{"compound": "TaWO₄", "space_group": "Cmmm", "method": "r²SCAN+U", "density [g/cm³]": 9.88}
{"compound": "W6Mn7", "space_group": "R-3m", "method": "r2SCAN", "⟨V_Bader⟩(W) [Å³]": 16.6, "⟨V_Bader⟩(Mn) [Å³]": 11.3}